Computed values

B2GP-PLYP-D3(BJ)//ωB97X-D3(BJ) predicts that the gas-phase ion-pair dissociation e⁻ + PH2(NiPr2) → PH(NiPr2)⁺ + H⁻ + e⁻ (remark: not checked against measurements) has a thermochemical threshold at 0 K of 8.75 eV. PBE0-D3(BJ)//ωB97X-D3(BJ) predicts that the gas-phase dissociative electron attachment e⁻ + SiF3(iPr-amd) → SiF2(iPr-amd)⁻ (rearranged) + F (iPr-amd: N,N'-diisopropylacetamidinato) (remark: not checked against measurements) has a thermochemical threshold at 0 K of 5.04 eV. r²SCAN-D4//ωB97X-D3(BJ) gives the gas-phase ion-pair formation e⁻ + MoO2H(iPr-amd) → MoO2(iPr-amd)⁺ + H⁻ + e⁻ (iPr-amd: N,N'-diisopropylacetamidinato) (remark: not checked against measurements) a thermochemical threshold at 0 K of 8.68 eV. CCSD(T)//ωB97X-D3(BJ) predicts that the gas-phase dissociative electron attachment e⁻ + nacnac → CH3NC(CH3)CHC(CH3)N + CH3⁻ (parent molecule: the neutral radical of the N,N'-dimethyl-2,4-pentanediiminato ligand) (remark: not checked against measurements) has a thermochemical threshold at 0 K of 2.95 eV. B2GP-PLYP-D3(BJ)//ωB97X-D3(BJ) predicts that the gas-phase dissociative electron attachment e⁻ + Ga(NH2)(NHtBu)2 → Ga(NHtBu)2 + NH2⁻ (remark: not checked against measurements) has a thermochemical threshold at 0 K of 3.11 eV. CCSD(T)//ωB97X-D3(BJ) gives the gas-phase dissociative ionization e⁻ + Si(tBu)F3 → Si(tBu)F2⁺ + F + 2 e⁻ (remark: not checked against measurements) a thermochemical threshold at 0 K of 14.37 eV. ωB97M-V//ωB97X-D3(BJ) predicts that the gas-phase ion-pair formation e⁻ + Mo(CO)5(SMe2) → Mo(CO)4(SMe2)⁻ + CO⁺ + e⁻ (remark: not checked against measurements) has a thermochemical threshold at 0 K of 14.56 eV. PBE0-D3(BJ)//ωB97X-D3(BJ) predicts that the gas-phase dissociative electron attachment e⁻ + Mg(EtCp)F → MgF + EtCp⁻ (remark: not checked against measurements) has a thermochemical threshold at 0 K of 1.72 eV. PBE0-D3(BJ)//ωB97X-D3(BJ) gives the gas-phase dissociative electron attachment e⁻ + LaH(iPr)2 → La(iPr)2⁻ + H (remark: not checked against measurements) a thermochemical threshold at 0 K of 2.43 eV. PBE0-D3(BJ)//ωB97X-D3(BJ) predicts that the gas-phase ion-pair formation e⁻ + Cu(NMe2)2 → Cu(NMe2)⁻ + NMe2⁺ (rearranged) + e⁻ (remark: not checked against measurements) has a thermochemical threshold at 0 K of 7.67 eV. B2GP-PLYP-D3(BJ)//ωB97X-D3(BJ) predicts that the gas-phase dissociative ionization e⁻ + BMe2(dmp) → BMe2⁺ + dmp + 2 e⁻ (dmp: 3-dimethylaminopropyl) (remark: not checked against measurements) has a thermochemical threshold at 0 K of 10.81 eV. B2GP-PLYP-D3(BJ)//ωB97X-D3(BJ) predicts that the gas-phase dissociative ionization e⁻ + VEt4 → VEt3 + C2H5⁺ + 2 e⁻ (remark: not checked against measurements) has a thermochemical threshold at 0 K of 10.26 eV. B2GP-PLYP-D3(BJ)//ωB97X-D3(BJ) gives the gas-phase dissociative ionization e⁻ + Zr(NHMe)(NMe2)3 → Zr(NMe2)3 + NHMe⁺ (rearranged) + 2 e⁻ (remark: not checked against measurements) a thermochemical threshold at 0 K of 9.99 eV. ωB97M-V//ωB97X-D3(BJ) predicts that the gas-phase dissociative ionization e⁻ + ScCl3(NMe3) → ScCl3⁺ + NMe3 + 2 e⁻ (remark: not checked against measurements) has a thermochemical threshold at 0 K of 12.77 eV. ωB97M-V//ωB97X-D3(BJ) predicts that the gas-phase dissociative ionization e⁻ + Cr(CO)5(PH3) → Cr(CO)4(PH3) + CO⁺ + 2 e⁻ (remark: not checked against measurements) has a thermochemical threshold at 0 K of 15.87 eV. ωB97M-V//ωB97X-D3(BJ) gives the gas-phase dissociative ionization e⁻ + MgCpCl → MgCp⁺ + Cl + 2 e⁻ (remark: not checked against measurements) a thermochemical threshold at 0 K of 11.42 eV. PBE0-D3(BJ)//ωB97X-D3(BJ) gives the gas-phase dissociative electron attachment e⁻ + La(OH)(OEt)2 → La(OH)(OEt) + OEt⁻ (remark: not checked against measurements) a thermochemical threshold at 0 K of 2.92 eV. r²SCAN-D4//ωB97X-D3(BJ) gives gas-phase dissociative attachment (e + NbCl5(C2H4) → C2H4 + NbCl5⁻) (remark: not checked against measurements) a thermochemical threshold at 0 K of -2.73 eV. PBE0-D3(BJ)//ωB97X-D3(BJ) predicts that the gas-phase dissociative ionization e⁻ + MnCp(CO)2(PH3) → Mn(CO)2(PH3) + Cp⁺ + 2 e⁻ (remark: not checked against measurements; the double hybrid and the other functionals disagree) has a thermochemical threshold at 0 K of 12.52 eV. CCSD(T)//ωB97X-D3(BJ) predicts that the gas-phase dissociative ionization e⁻ + Nb(NtBu)F → Nb(NtBu)⁺ + F + 2 e⁻ (remark: not checked against measurements; some of this molecule's thresholds have a large triples correction) has a thermochemical threshold at 0 K of 12.49 eV. PBE0-D3(BJ)//ωB97X-D3(BJ) predicts that the gas-phase dissociative ionization e⁻ + Hf(NMe2)2(OiPr) → Hf(NMe2)(OiPr) + NMe2⁺ (rearranged) + 2 e⁻ (remark: not checked against measurements) has a thermochemical threshold at 0 K of 9.64 eV. B2GP-PLYP-D3(BJ)//ωB97X-D3(BJ) predicts that the reaction WCl5(thf)(g) + e⁻ → WCl5⁻(g) + THF(g) (thf: tetrahydrofuran) (remark: not checked against measurements) has a thermochemical threshold at 0 K of -2.09 eV. CCSD(T)//ωB97X-D3(BJ) predicts that the gas-phase dissociative electron attachment e⁻ + AlMe2(OtBu) → AlMe(OtBu)⁻ + CH3 (remark: not checked against measurements) has a thermochemical threshold at 0 K of 2.39 eV. ωB97M-V//ωB97X-D3(BJ) gives the gas-phase dissociative electron attachment e⁻ + LaCp2(SiH3) → LaCp(SiH3)⁻ + Cp (remark: not checked against measurements; a ground state's spin is unsure; spin-contaminated) a thermochemical threshold at 0 K of 3.75 eV.